DFT results

[r2SCAN+SOC] Zr4PtCu (space group P4/mmm), (110) surface, 7.0 Å film: WF = 3.77 eV
[r2SCAN] YAu3 (001) surface (space group Pmmn), 15.3 Å thin film: WF = 3.84 eV
[LDA] V3Mn (110) surface (space group Fm-3m), 8.2 Å thin film: WF = 4.89 eV
[optPBE-vdW] YNi2Al2 (space group I4/mmm), (100) surface, 8.1 Å film: WF = 4.21 eV
[HSE06] Cs2BiF6 (space group Fm-3m), (111) surface, 21.5 Å film: WF = 5.85 eV
[r2SCAN] Pd2In3 (100) surface (space group P4/mbm), 10.9 Å thin film: WF = 4.48 eV
[r2SCAN] SmRu2Si2 (100) surface (space group I4/mmm), 4.2 Å thin film: WF = 3.95 eV
[r2SCAN] CoNiCu (110) surface (space group P4mm), 6.9 Å thin film: WF = 4.55 eV
[PBEsol] CaYPt2 (110) surface (space group Amm2), 10.0 Å thin film: WF = 3.27 eV
[PBEsol] Mo3Ge2Si4 (001) surface (space group I4/mmm), 11.9 Å thin film: WF = 4.54 eV
[PBEsol] Ta2NbSi2 (space group P4/mbm), (100) surface, 6.7 Å film: WF = 4.56 eV
[HISS] La4ZnAl2 (10-11) surface (space group R-3m), 8.9 Å thin film: WF = 2.99 eV